Simulation summary

Calculations on In2O3 (Ia-3) with Bi on 6.25% of the In sites (1.9×10²¹ cm⁻³) (periodic array of neutral dopants, site beside 6 O, at the undoped r2SCAN lattice, site symmetry -3, no spin-orbit coupling) with TASK on r2SCAN geometries (remark: not checked against measurements; another form is close in energy, and other methods may prefer it) yield a mean energy of the Bi p level in the conduction band (above the valence band edge) of 5.72 eV, a bottom of the Bi p level in the conduction band (above the valence band edge) of 5.54 eV, a top of the Bi p level in the conduction band (above the valence band edge) of 6.06 eV, a filling of the Bi p level in the conduction band of 0.0 % and a share on Bi of the Bi p level in the conduction band of 41 %.

With r2SCAN on HSE06 geometries, we obtain for the gallium-silicon pair (Ga(Al)–Si(Al)) in θ-aluminum oxide (charge 0, spin 1/2, on the Al site with 4 O at a mean 1.77 Å and the Al site with 4 O at a mean 1.77 Å, about C1 symmetry, nucleus: Ga with 4 O at 1.84 to 1.95 Å, part of the defect, 2.56 Å from the atom with the most spin) (remark: this charge is never the stable one) a quadrupole coupling eQVzz/h of ⁶⁹Ga of 26.4 MHz and a net spin on the atom (in its Voronoi cell) of 0.240 electrons.

With ωB97X-D3(BJ), we obtain for gaseous Ni(CH3O)2 a dipole moment of 0.04 D.

Calculations on the gas-phase ligand exchange Ni(CH2CHCH2)Cp + SiH2I2 → NiCpI + SiH2ICH2CHCH2 with PW6B95-D3(BJ)//ωB97X-D3(BJ) (remark: not checked against measurements; part of the path wasn't followed, so the barrier may be higher) yield a transition-state enthalpy at 298 K (relative to the separated reactants, singlet path, step 2 of 2) of 60.3 kJ/mol.